[r²SCAN+rVV10] NbFeS₅ (No. 11), two-dimensional structure, 2-layer slab (remark: doubtful: the cell isn't fully relaxed): density of electronic states g(E) within roughly 0.2 eV on either side of the Fermi level = 0.201 states/eV per atom, spin polarization ratio near the Fermi energy = -45.18 %, maximum site-projected spin moment = 1.660 μB
[hybrid DFT (HSE06)] Ti₃InAl₂ (No. 123): density of electronic states g(E) within roughly 0.2 eV on either side of the Fermi level = 0.508 states/eV per atom
[HISS] Hf₅TaC₆, (010) surface slab, approx. thickness: 15 Å, orientation: {110} (parent cubic basis), substitution: Ge for outermost C: density of electronic states g(E) within roughly 0.2 eV on either side of the Fermi level = 0.231 states/eV per atom
[GAM] NbRh (P21/m): density of electronic states g(E) within roughly 0.2 eV on either side of the Fermi level = 0.799 states/eV per atom, average Fermi velocity = 4.186 10⁵ m/s